DFT results

Calculations on the (0001) surface of BaSn3 [P63/mmc] (5.4 Å film) with DFT (PBEsol) yield a vacuum work function of 2.94 eV.
Calculations on a (11-20) slab of Sc2N [P63mc] (t_film = 8.0 Å) with hybrid DFT (HSE06) yield a vacuum work function of 3.12 eV.
With GAM, we obtain for a (110) slab of CoNi2 [C2/c] (t_film = 10.6 Å) a vacuum work function of 4.38 eV.
Calculations on the (110) surface of TaCuZn2 [P4mm] (4.0 Å film) with DFT (PBEsol) yield a vacuum work function of 4.17 eV.
Calculations on a (100) slab of ZrNb2C2 [Immm] (t_film = 9.7 Å) with DFT (PBEsol) yield a vacuum work function of 3.51 eV.
With hybrid DFT (HSE06), we obtain for a (100) slab of ScHfSn [P4/nmm] (t_film = 8.4 Å) a vacuum work function of 3.81 eV.
Calculations on a (100) slab of TaWMo [Fmm2] (t_film = 4.8 Å) with DFT (PBEsol) yield a vacuum work function of 4.09 eV.
With hybrid DFT (HSE06), we obtain for a (110) slab of CrCo4 [I4/m] (t_film = 3.9 Å) (remark: doubtful) a vacuum work function of 3.83 eV.
Calculations on a (10-10) slab of TiNi3Zn2 [P-3m1] (t_film = 10.6 Å) with DFT (PBEsol) yield a vacuum work function of 4.06 eV.
With BEEF-vdW, we obtain for a (100) slab of Hf2Rh2Au [P4/mbm] (t_film = 11.0 Å) a vacuum work function of 4.05 eV.
With MGGAC, we obtain for a thin (001)-oriented layer of titanium diselenide (thickness of about 8 Å, with substitution of the outermost Se by Te) a vacuum work function of 5.21 eV.
Calculations on the (100) surface of BaMgGa3 [I-4m2] (13.5 Å film) with HISS yield a vacuum work function of 3.48 eV.
With hybrid DFT (HSE06), we obtain for a (10-10) slab of Mn5Ir [P-62m] (t_film = 11.3 Å) a vacuum work function of 4.49 eV.
Calculations on a (110) slab of Ta3In [P4/mmm] (t_film = 12.1 Å) with r²SCAN+D3(BJ) yield a vacuum work function of 4.80 eV.
With hybrid DFT (HSE06), we obtain for a (110) slab of ScIrCoGa [F-43m] (t_film = 12.9 Å) (remark: doubtful: the cells may be in different spin or electronic states, so their differences needn't come from the stated change) a vacuum work function of 4.17 eV.
With BLYP, we obtain for a (110) slab of V2Pt3Zn [P4/mmm] (t_film = 5.8 Å) a vacuum work function of 4.24 eV.